We ran optB86b-vdW on r²SCAN geometries on V migration by the vacancy mechanism in Ti3SiC2 (P63/mmc) (on Si's site, paired with a vacancy of Si) and found that its V magnetic moment in the lowest-energy configuration is 0 μ_B.